DFT results

TiSn2Se6 (C2/m), sheet, 1 layer / LDA / DOS within ~0.2 eV of EF 0.264 states/eV per atom
orthorhombic palladium indium arsenide (Pd2InAs) (Pmn21, #31), (100)-oriented surface, film thickness 3.5 Å / PBEsol / DOS within ~0.2 eV of EF 0.650 states/eV per atom
tetragonal cesium silver fluoride (CsAgF3) (I4/mcm, #140), (100)-oriented surface, film thickness 9.5 Å / PBEsol / DOS within ~0.2 eV of EF 0.231 states/eV per atom
D023 zirconium trialuminide (I4/mmm, #139), (100)-oriented surface, film thickness 10.0 Å / PBE / DOS within ~0.2 eV of EF 0.411 states/eV per atom
CeTe, (001) film, about 12 Å thick / PBEsol / DOS within ~0.2 eV of EF 3.832 states/eV per atom / spin polarisation in the vicinity of the Fermi level 77.30 % / maximum local spin moment 1.004 μ_B
rutile MoO2 (P42/mnm), (001) surface, 6.7 Å film / r²SCAN / DOS within ~0.2 eV of EF 0.205 states/eV per atom
orthorhombic PdSn4 intermetallic (Ccce, #68), (001)-oriented surface, film thickness 6.5 Å / LDA (remark: doubtful) / DOS within ~0.2 eV of EF 0.504 states/eV per atom
FeSb2 (Pnnm), (010) surface, 6.5 Å film / WC / DOS within ~0.2 eV of EF 1.025 states/eV per atom / spin polarisation in the vicinity of the Fermi level -51.93 % / maximum local spin moment 1.670 μ_B
MgHg2 intermetallic, (001) thin film, roughly 14 angstroms thick, using the ordered phase's crystallographic axes, outermost mercury atoms replaced by lead / PBEsol / DOS within ~0.2 eV of EF 0.342 states/eV per atom
tetragonal Cu4Zn intermetallic (I4/m, #87), (110)-oriented surface, film thickness 8.2 Å / RPBE / DOS within ~0.2 eV of EF 0.322 states/eV per atom
PtPdGeSi (Pmn21), (100) surface, 8.9 Å film / PBE / DOS within ~0.2 eV of EF 0.418 states/eV per atom
NiSi (nickel monosilicide), (001) thin film, ≈11 Å thick, Ni → Pt substitution at the outermost Ni sites / LDA / DOS within ~0.2 eV of EF 0.324 states/eV per atom